First-principles data

| Formula | Symmetry | Theory | Result |
|---|---|---|---|
| YbZnGaAl2 | I4mm, tetragonal | DFT (r2SCAN) | Yb 5d projected DOS at the Fermi level (states/eV per Yb atom) 0.38; Yb 4f projected DOS at the Fermi level (states/eV per Yb atom) 0.68; Zn 3d projected DOS at the Fermi level (states/eV per Zn atom) 0.011; Ga 4s projected DOS at the Fermi level (states/eV per Ga atom) 0.010; Ga 4p projected DOS at the Fermi level (states/eV per Ga atom) 0.17; Al 3p projected DOS at the Fermi level (states/eV per Al atom) 0.17 |
| Ni6AlSn | P4/mmm | DFT (r2SCAN) | Ni 3d projected DOS at the Fermi level (states/eV per Ni atom) 0.43; Al 3p projected DOS at the Fermi level (states/eV per Al atom) 0.12; Sn 5s projected DOS at the Fermi level (states/eV per Sn atom) 0.073; Sn 5p projected DOS at the Fermi level (states/eV per Sn atom) 0.17 |
| fcc lanthanum | - | DFT (r2SCAN) | La 5d projected DOS at the Fermi level (states/eV per La atom) 1.64; La 4f projected DOS at the Fermi level (states/eV per La atom) 0.17 |
| Hf6FeP2 | P-62m, hexagonal | DFT (r2SCAN) | Hf 5d projected DOS at the Fermi level (states/eV per Hf atom) 0.68; Fe 3d projected DOS at the Fermi level (states/eV per Fe atom) 0.91; P 3p projected DOS at the Fermi level (states/eV per P atom) 0.064 |
| ScMgZrIn | Pmmm, orthorhombic | DFT (r2SCAN) | Sc 3d projected DOS at the Fermi level (states/eV per Sc atom) 0.67; Zr 4d projected DOS at the Fermi level (states/eV per Zr atom) 0.76; In 5s projected DOS at the Fermi level (states/eV per In atom) 0.004; In 5p projected DOS at the Fermi level (states/eV per In atom) 0.23 |
| Co3SnN | Fd-3m | DFT (r2SCAN) | Co 3d projected DOS at the Fermi level (states/eV per Co atom) 0.53; Sn 5s projected DOS at the Fermi level (states/eV per Sn atom) 0.017; Sn 5p projected DOS at the Fermi level (states/eV per Sn atom) 0.12; N 2p projected DOS at the Fermi level (states/eV per N atom) 0.090 |
| Ca2RhPdZn | Imm2, orthorhombic | DFT (r2SCAN) | Ca 3d projected DOS at the Fermi level (states/eV per Ca atom) 0.22; Rh 4d projected DOS at the Fermi level (states/eV per Rh atom) 0.36; Pd 4d projected DOS at the Fermi level (states/eV per Pd atom) 0.10; Zn 3d projected DOS at the Fermi level (states/eV per Zn atom) 0.010 |
| CaSc2Pd4Zn | R-3m, rhombohedral | DFT (r2SCAN) | Ca 3d projected DOS at the Fermi level (states/eV per Ca atom) 0.33; Sc 3d projected DOS at the Fermi level (states/eV per Sc atom) 0.81; Pd 4d projected DOS at the Fermi level (states/eV per Pd atom) 0.15; Zn 3d projected DOS at the Fermi level (states/eV per Zn atom) 0.009 |
| V6MnFe | I4/mmm, tetragonal | DFT (r2SCAN) | V 3d projected DOS at the Fermi level (states/eV per V atom) 0.65; Mn 3d projected DOS at the Fermi level (states/eV per Mn atom) 0.46; Fe 3d projected DOS at the Fermi level (states/eV per Fe atom) 0.37 |
| Pu5Pb4 | P63/mcm, hexagonal | DFT (r2SCAN) | Pu 6d projected DOS at the Fermi level (states/eV per Pu atom) 0.23; Pu 5f projected DOS at the Fermi level (states/eV per Pu atom) 1.79; Pb 6s projected DOS at the Fermi level (states/eV per Pb atom) 0.010; Pb 6p projected DOS at the Fermi level (states/eV per Pb atom) 0.26 |
| CoPdPt | C2/m, monoclinic | DFT (r2SCAN) | Co 3d projected DOS at the Fermi level (states/eV per Co atom) 1.06; Pd 4d projected DOS at the Fermi level (states/eV per Pd atom) 0.49; Pt 5d projected DOS at the Fermi level (states/eV per Pt atom) 0.52 |
| Cu2AgAu | Cm, monoclinic | DFT (r2SCAN) | Cu 3d projected DOS at the Fermi level (states/eV per Cu atom) 0.089; Ag 4d projected DOS at the Fermi level (states/eV per Ag atom) 0.044; Au 5d projected DOS at the Fermi level (states/eV per Au atom) 0.10 |
| YPSe | Pnma | DFT (r2SCAN) | Y 4d projected DOS at the Fermi level (states/eV per Y atom) 0.003; P 3p projected DOS at the Fermi level (states/eV per P atom) 0.008; Se 4p projected DOS at the Fermi level (states/eV per Se atom) 0.008 |
| Ta6WMo5 | Immm, orthorhombic | DFT (r2SCAN) | Ta 5d projected DOS at the Fermi level (states/eV per Ta atom) 0.40; W 5d projected DOS at the Fermi level (states/eV per W atom) 0.69; Mo 4d projected DOS at the Fermi level (states/eV per Mo atom) 0.63 |
| Ni5Cu3 | Cmmm, orthorhombic | DFT (r2SCAN) | Ni 3d projected DOS at the Fermi level (states/eV per Ni atom) 0.92; Cu 3d projected DOS at the Fermi level (states/eV per Cu atom) 0.20 |
| ThTc4Ge2 | Cmmm, orthorhombic | DFT (r2SCAN) | Th 6d projected DOS at the Fermi level (states/eV per Th atom) 0.22; Th 5f projected DOS at the Fermi level (states/eV per Th atom) 0.19; Tc 4d projected DOS at the Fermi level (states/eV per Tc atom) 0.66; Ge 4s projected DOS at the Fermi level (states/eV per Ge atom) 0.013; Ge 4p projected DOS at the Fermi level (states/eV per Ge atom) 0.11 |